ScGeSe3 (Cmc21), electrons
functional: HSE06 with spin–orbit coupling
Seebeck coefficient at 300 K (doping 1e+21 per cm³): 1 μV/K

orthorhombic La2Ni9Sb (Cmmm)
functional: DFT-r2SCAN
Curie temperature: 44 K
mean field temperature: 60 K
Curie Weiss temperature: 60 K
magnon bandwidth: 34 meV

tetragonal NbAuZn2 (P4/mmm)
functional: DFT-r2SCAN
field gradient Vzz (Au): 6.75 ×10²¹ V/m²
field gradient's asymmetry (Au): 0.00

monoclinic lithium orthoantimonate (P2/c), silicon substitutional on antimony, in the growth limit that most favours this defect
functional: r²SCAN with HSE06 band edges
formation energy with Fermi level at valence band top (charge +2): 1.33 eV
formation energy with Fermi level at valence band top (charge +1): 0.95 eV

orthorhombic Mg2InSbN4 (Pmn2_1), indium on the magnesium site, at the chemical potentials of the host's decomposition phases
functional: r²SCAN with HSE06 band edges
remark: further charges may be stable
formation energy with Fermi level in mid gap: -0.41 eV

orthorhombic CuScSb2S5 (Cmc2_1), gadolinium substitutional on antimony, 4a site, fractional coordinates 0, 0.35, 0.78, growth limit where the defect forms most readily
functional: r²SCAN+rVV10 with HSE06 band edges
formation energy with Fermi level in mid gap: 0.26 eV

tetragonal PtIn4 (P4/mmm)
functional: DFT-r2SCAN
field gradient Vzz (Pt): 4.92 ×10²¹ V/m²
field gradient's asymmetry (Pt): 0.00

monoclinic aluminum orthoniobate (C2/m), niobium on the aluminum site
functional: r²SCAN with HSE06 band edges
remark: further charges may be stable
zero phonon line (hole capture at charge +1): 3.80 eV
relaxation energy (hole capture at charge +1): 0.60 eV
mean phonon energy (hole capture at charge +1): 94 meV
lower bound on the Huang Rhys factor (hole capture at charge +1): 6.4
classical barrier to nonradiative capture (hole capture at charge +1): 4.25 eV
emission peak if radiative (hole capture at charge +1): 3.20 eV

monoclinic V5Se2S6 (C2/m)
functional: r²SCAN shifted to the HSE06 gap
calculated onset above band gap: 0.27 eV
onset of direct absorption at 10 per μm: 1.16 eV
direct absorption at 589 nm: 34 per μm
efficiency of an ideal solar cell 0.5 μm thick by direct absorption: 18.1 %

orthorhombic Hf3O3N2 (Cmcm), chromium substitutional on hafnium, 8f site at (0, 0.14, 0.56), most favorable growth conditions for the defect
functional: r²SCAN with HSE06 band edges
formation energy with Fermi level in mid gap: 2.05 eV

monoclinic Y6Rh2AuTe3 (C2/m)
functional: r²SCAN+rVV10
field gradient Vzz (Au): 15.0 ×10²¹ V/m²
field gradient's asymmetry (Au): 0.03
quadrupole coupling size (Au): 199 MHz
highest NQR line (Au): 99.4 MHz

tetragonal MgOs2O6 (P4_2/mnm), Os-189 Mossbauer data
functional: DFT-r2SCAN
quadrupole coupling (Os): 5.46 mm/s
field gradient Vzz (Os): 7.67 ×10²¹ V/m²
field gradient's asymmetry (Os): 0.83

trigonal PtAu (P-3m1), neutral platinum vacancy, at the Pt-rich extreme
functional: DFT-r2SCAN
remark: ends as Au on Pt's site beside a vacancy of Au
change of net moment: 0.0 μB

trigonal LiInMo3O8 (P3m1), oxygen vacancy, crystallographic site 3d, (x, y, z) = (0.16, 0.84, 0.78)
functional: DFT-HSE06
transition level above valence band (-1/-2): 2.33 eV
transition level below conduction band (-1/-2): 0.35 eV

orthorhombic Mg2MnO4 (Cmmm)
functional: r²SCAN with spin–orbit coupling
orbital moments (spins along a, Mn): -0.012 μB
orbital moments (spins along b, Mn): -0.013 μB

monoclinic La2PtCuAu (P2_1/m)
functional: DFT-r2SCAN
field gradient Vzz (Au): -19.6 ×10²¹ V/m²
field gradient's asymmetry (Au): 0.95
quadrupole coupling size (Au): 259 MHz
highest NQR line (Au): 148 MHz

orthorhombic SrYAgSe3 (Cmcm)
functional: r²SCAN+rVV10 and r²SCAN
hole polaron mass: 1.0 m_e

tetragonal BaCa2MgCu (P4/mmm)
functional: DFT-r2SCAN
field gradient Vzz (Ca): -4.33 ×10²¹ V/m²
field gradient's asymmetry (Ca): 0.08
quadrupole coupling size (Ca): 4.28 MHz
highest NQR line (Ca): 0.916 MHz

monoclinic La3AuGa3 (C2/m)
functional: DFT-r2SCAN
field gradient Vzz (Au): 32.1 ×10²¹ V/m²
field gradient's asymmetry (Au): 0.29
quadrupole coupling size (Au): 425 MHz
highest NQR line (Au): 216 MHz

Mn3CP (Cmcm)
functional: r²SCAN with spin–orbit coupling
magnetic anisotropy constant: 0.0067 MJ/m³
magnetic anisotropy energy: 0.0008 meV per magnetic atom

tetragonal Ti2Co2Ir2ZnIn (P-4m2)
functional: r²SCAN with spin–orbit coupling
orbital moments (spins along c, Co): 0.039 μB
orbital moments (spins along c, Ir): 0.024 μB
orbital moments (spins along a, Co): 0.044 μB
orbital moments (spins along a, Ir): 0.018 μB

tetragonal AgCu2SbSe4 (I-42m), p-type transport
functional: HSE06 with spin–orbit coupling
highest power factor over relaxation time (300 K): 9.5 ×10¹⁰ W/(m K² s)
highest power factor over relaxation time (600 K): 34 ×10¹⁰ W/(m K² s)
highest power factor over relaxation time (900 K): 61 ×10¹⁰ W/(m K² s)

orthorhombic VCoRuRh (Pmmm)
functional: DFT-r2SCAN
Neel temperature: 283 K
Curie Weiss temperature: 68 K
slowest magnon speed: 27 km/s

Sr2InTaO6 (I4/m), In vacancy
functional: DFT-HSE06
remark: The perfect crystal gains by a distortion that a defect or a carrier set off in another calculation, so it is probably unstable at 0 K, and these numbers are for the undistorted form
transition level above valence band (+3/+1): 1.04 eV